Computed values

crystal  space group  system  method  remark  mean of the two principal surface stresses (tension positive) [N/m]
Y2Ge3(0 1 0) surface  Immm, no. 71  outermost layer Ge, subsurface Y2Ge  r2SCAN  -  1.5
Ni9Mg2Ce(01-12) surface  R-3m, no. 166  outermost layer 3 Ni, subsurface Mg  r2SCAN  -  1.2
ZnPr2BaO5(1 1 2) surface  I4/mcm, no. 140  outermost layer half a layer of Zn2O2, subsurface O  r2SCAN  4f levels left out  0.6
PdBa2S3(1 0 1) surface  Immm, no. 71  outermost layer Ba, subsurface S  r²SCAN+rVV10  -  0.7
WPdSrO6(0001) surface  P312, no. 149  outermost layer half a layer of Sr, subsurface 3 O  r2SCAN  -  -1.0
Sn2CaF6(0 1 0) surface  P-1, no. 2  outermost layer F, subsurface SnF  r²SCAN+rVV10  -  0.0
scheelite-type yttrium vanadate(0 0 1) surface  I4_1/a, no. 88  outermost layer 2 O, subsurface YV  r2SCAN  -  1.8
LaSrO(2 0 -1) surface  C2/m, no. 12  outermost layer O, subsurface SrLa  r²SCAN+rVV10  -  0.4